DFT results

| Crystal | Case | Method | Remark | Initial-state In 1s binding-energy shift (relative to its element's mean in the defect-free film) [eV] | Initial-state In 1s binding-energy shift (relative to the same atom without the defect) [eV] |
|---|---|---|---|---|---|
| amorphous In-Ga-Zn oxide (In:Ga:Zn = 5:1:6) | In atom (bonded to 6 O; 3.95 Å from the defect) at an O vacancy holding one H (charge -1; as H on metal; the missing O was bonded to 4 In; nearest metals In at 1.5 Å, In at 2.1 Å, In at 2.2 Å, In at 2.5 Å and Zn at 3.7 Å) | r2SCAN | not checked against measurements; a learned potential made the glass; it may ionize in a larger cell; metals trap two of the electrons, and in HSE06 such forms are almost never as stable as charge +1; without the cell's charged background, about 0.2 eV higher per unit of positive charge; with the core hole its sign may differ | -0.06 | -0.12 |
| amorphous In2O3 | In atom (bonded to 6 O; 3.85 Å from the defect) at an O vacancy holding one H (charge +1; as H on metal; the missing O was bonded to 4 In; nearest metals In at 1.9 Å, In at 2.2 Å, In at 2.2 Å, In at 2.7 Å and In at 3.4 Å) | r2SCAN | not checked against measurements; a learned potential made the glass; without the cell's charged background, about 0.2 eV higher per unit of positive charge; with the core hole its sign may differ | -0.15 | -0.28 |
| non-crystalline In–Ga–Zn oxide with [In]:[Ga]:[Zn] = 3:1:1 | In atom (neighbours O at 2.02, 2.05, 2.07 and 2.16 Å; nearest metal Zn at 2.84 Å; 2.59 Å from the defect) at an O vacancy (charge +2; the missing O was bonded to 3 In and 1 Zn; nearest metals In at 2.5 Å, In at 2.6 Å, Zn at 2.7 Å, In at 2.9 Å and In at 3.4 Å) | r2SCAN | not checked against measurements; a learned potential made the glass; without the cell's charged background, about 0.2 eV higher per unit of positive charge; with the core hole its sign may differ | 0.58 | 0.68 |
| amorphous ternary oxide containing indium and gallium in a mole ratio of 2 to 1 | In atom (bonded to 5 O; to 6 O without the defect; 2.31 Å from the defect) at an O vacancy (charge +2; the missing O was bonded to 4 In; nearest metals In at 1.8 Å, In at 2.3 Å, In at 2.5 Å, In at 2.8 Å and Ga at 3.5 Å) | r2SCAN | not checked against measurements; a learned potential made the glass; includes a lasting rearrangement of the glass; without the cell's charged background, about 0.2 eV higher per unit of positive charge; with the core hole its sign may differ | 0.34 | 0.41 |
| non-crystalline In–Ga–Zn oxide with [In]:[Ga]:[Zn] = 10:1:1 | In atom (bonded to 5 O; 3.18 Å from the defect) at an O vacancy holding one H (charge -1; as H on metal; the missing O was bonded to 4 In; nearest metals In at 1.7 Å, In at 1.9 Å, In at 2.6 Å, In at 2.6 Å and In at 4.0 Å) | r2SCAN | not checked against measurements; a learned potential made the glass; it may ionize in a larger cell; metals trap two of the electrons, and in HSE06 such forms are almost never as stable as charge +1; without the cell's charged background, about 0.2 eV higher per unit of positive charge; with the core hole its sign may differ | 0.13 | -0.12 |
| non-crystalline In–Ga–Zn oxide with [In]:[Ga]:[Zn] = 4:2:3 | In atom (with a share of the trapped electrons; neighbours O at 2.15, 2.16 and 2.20 Å; nearest metal In at 2.88 Å; 2.01 Å from the defect) at an O vacancy with one H 2.8 Å away (charge -1; as H on metal; the missing O was bonded to 3 In; the metals nearest to the vacant site are In at 1.9 Å, In at 2.0 Å, In at 2.5 Å, In at 3.1 Å and In at 3.2 Å) | r2SCAN | not checked against measurements; a learned potential made the glass; metals trap two of the electrons, and in HSE06 such forms are almost never as stable as charge +1; without the cell's charged background, about 0.2 eV higher per unit of positive charge; with the core hole its sign may differ | 0.33 | 0.31 |
| non-crystalline In–Ga–Zn oxide with [In]:[Ga]:[Zn] = 1:2:1 | In atom (bonded to 5 O; 3.82 Å from the defect) at an O vacancy (charge +2; the missing O was bonded to 2 Ga and 1 Zn; nearest metals Zn at 2.1 Å, Ga at 2.3 Å, Ga at 2.9 Å, Ga at 3.0 Å and Zn at 3.7 Å) | r2SCAN | not checked against measurements; a learned potential made the glass; without the cell's charged background, about 0.2 eV higher per unit of positive charge; with the core hole its sign may differ | 0.11 | 0.00 |
| non-crystalline In–Ga–Zn oxide with [In]:[Ga]:[Zn] = 2:1:3 | In atom (bonded to 6 O; 3.59 Å from the defect) at an O vacancy holding one H (charge +1; as H on metal; the missing O was bonded to 2 In and 2 Zn; nearest metals Zn at 1.8 Å, In at 2.0 Å, In at 2.5 Å, Zn at 2.7 Å and In at 3.5 Å) | r2SCAN | not checked against measurements; a learned potential made the glass; without the cell's charged background, about 0.2 eV higher per unit of positive charge; with the core hole its sign may differ | -0.20 | 0.13 |